First-principles data

With HSE06, we obtain for TiNbNiAl₅ (P2, no. 3) (remark: doubtful: it includes the strain energy of another functional's geometry) a formation energy of -0.37 eV per atom.
With r2SCAN, we obtain for Ca₄BiSe₂Cl (I4/mmm, no. 139) a formation energy of -1.95 eV per atom.
With HSE06, we obtain for Mg4Zn2S3Te3 (P3m1) a formation energy of -1.09 eV per atom.
Calculations on Hf₃TiAu₆ (Amm2, no. 38) with LDA (remark: doubtful: it includes the strain energy of another functional's geometry) yield a formation energy of -0.54 eV per atom.
Calculations on GdAgOSe (P4/nmm) with SevenNet-0 (machine-learned potential) yield a formation energy of -1.95 eV per atom.
Calculations on Mn₂Pd₈Ga (C2/m, no. 12) with PBEsol (remark: not the ground state) yield a formation energy of -0.27 eV per atom.
With PET-OMAD-S (machine-learned potential), we obtain for InAlS₂ (Pnma, no. 62) (remark: doubtful: it includes the strain energy of another functional's geometry) a formation energy of -0.73 eV per atom.
Calculations on Ni6FeCo5 (Immm) with MACE-MPA-0 (machine-learned potential) yield a formation energy of 0.12 eV per atom.
With LAK, we obtain for CaZn (Pm3̄m, no. 221) a formation energy of -0.22 eV per atom.
Calculations on ZrMoSi (Pnma, no. 62) with LDA (remark: doubtful: it includes the strain energy of another functional's geometry) yield a formation energy of -0.75 eV per atom.
Calculations on Ta₄ZnGaC₂ (P6̄m2, no. 187) with LDA (remark: doubtful: it includes the strain energy of another functional's geometry) yield a formation energy of -0.50 eV per atom.
Calculations on PbVO3 (P4/mmm) with r²SCAN+rVV10 yield a formation energy of -2.14 eV per atom.